Computed values

ordered KBr₀.₅Cl₀.₅ [P4/mmm, tetragonal], neutral vacant bromine site, 32-atom supercell, elemental reference states by DFT (r2SCAN) → defect formation energy 4.6 eV
Pd1 Pt1 W1 [Imm2, orthorhombic], neutral tungsten-on-palladium antisite, biaxial ε_∥ = -1.2%, (001) plane in the ordered lattice's basis, cell size 27 atoms, μ_i at pure-element values by PET-OMAD-S (machine-learned potential) → defect formation energy 0.9 eV
ZrSi5C6 [R3], neutral Si vacancy (site 3 of 3), 24-atom cell, from the pure elements by DFT-PBEsol (remark: doubtful: it includes the strain energy of another functional's geometry) → defect formation energy 7.8 eV
Ge5 Si7 [P1, triclinic], neutral vacant germanium site (site 4 of 5), 24-atom cell, Ge-rich growth conditions by DFT-PBE (remark: doubtful) → defect formation energy 2.3 eV
S1 Se5 [C2, monoclinic], neutral sulfur-on-selenium antisite (site 2 of 3), 36-atom cell, Se-rich growth conditions by PET-OMat-S+D3(BJ) (machine-learned potential) → defect formation energy 0.0 eV
ordered Ge₁.₅Si₁.₅N₄ [Pm, monoclinic], neutral vacant silicon site (site 3 of 3), 28-atom supercell, elemental reference states by PBE+D3(BJ) (remark: doubtful: it includes the strain energy of another functional's geometry) → defect formation energy 11.1 eV
ordered In₀.₆Al₀.₄P [Imm2, orthorhombic], neutral indium-on-aluminum antisite, 30-atom supercell, elemental reference states by PBE+D3 (remark: doubtful: it includes the strain energy of another functional's geometry) → defect formation energy 0.8 eV
Al5 Zn2 [C2/m, monoclinic], neutral native zinc interstitial, 35-atom cell, Zn-rich growth conditions by DFT-PBEsol (remark: doubtful: it includes the strain energy of another functional's geometry) → defect formation energy 1.1 eV
WGe2 [I4/mmm], neutral W vacancy, 48-atom cell, W-rich by DFT-PBEsol → defect formation energy 1.3 eV
Al, neutral oxygen interstitial, 27-atom supercell, elemental reference states by PBE+D3(BJ) (remark: doubtful: it includes the strain energy of another functional's geometry) → defect formation energy -3.6 eV
ordered Cs₀.₅K₀.₅Cl [P2₁/m, monoclinic], neutral vacant chlorine site (7-fold site), 32-atom supercell, elemental reference states by DFT-PBEsol → defect formation energy 4.2 eV
Nb1 S2 [P6₃/mmc, hexagonal], neutral vacant niobium site, 24-atom cell, Nb-rich growth conditions by PBE+D3(BJ) → defect formation energy 5.9 eV
In1 N8 Sc6 Y1 [Cmmm, orthorhombic], neutral vacant nitrogen site (next to 2 In and 4 Sc), 32-atom supercell, elemental reference states by DFT-PBE → defect formation energy 2.1 eV
N1 Ti1, neutral hydrogen interstitial, 32-atom cell, Ti-rich growth conditions by WC (remark: doubtful: it includes the strain energy of another functional's geometry) → defect formation energy 2.2 eV
TiCo2NiSi5 [Imm2], neutral Si vacancy (next to 3 Co, 1 Ni and 6 Si), 36-atom cell, from the pure elements by PET-OMAD-S (machine-learned potential) → defect formation energy 2.6 eV
Mo1 S3 Se1 Ti1 [P3m1, trigonal], neutral molybdenum-on-selenium antisite (next to 3 Mo), 36-atom supercell, elemental reference states by rev-vdW-DF2 → defect formation energy 3.6 eV
AlB2-type ZrB₂, neutral vacant boron site, 24-atom cell, B-rich growth conditions by DFT-PBEsol (remark: doubtful: it includes the strain energy of another functional's geometry) → defect formation energy 4.0 eV
cubic AlN [F4̄3m, cubic], neutral lithium interstitial, 32-atom cell, Al-rich growth conditions by MS2 (remark: doubtful: it includes the strain energy of another functional's geometry) → defect formation energy 2.5 eV
As1 Ga1, neutral gallium-on-arsenic antisite, 54-atom cell, As-rich growth conditions by DFT (LDA) (remark: doubtful: it includes the strain energy of another functional's geometry) → defect formation energy 2.3 eV
Ge1 Se1, neutral vacant selenium site in a sheet, 36-atom cell, Se-rich growth conditions by DFT (r2SCAN) (remark: doubtful: it includes the strain energy of another functional's geometry) → defect formation energy 2.0 eV
CaCl2-type SiO₂, neutral hydrogen interstitial, (100) biaxial strain ε = +0.8%, 24-atom cell, O-rich limit by MACE-MPA-0+D3(BJ) (machine-learned potential) → defect formation energy 1.6 eV
S1 Se1 W1, neutral vacant tungsten site in a sheet, 36-atom supercell, elemental reference states by DFT-PBEsol → defect formation energy 6.2 eV
AgBiS2 [R-3m], neutral Bi vacancy, 28-atom cell, from the pure elements by PET-OMat-S (machine-learned potential) → defect formation energy 1.7 eV
2H-SiC, neutral hydrogen interstitial, 48-atom cell, C-rich growth conditions by DFT (r2SCAN) → defect formation energy 3.2 eV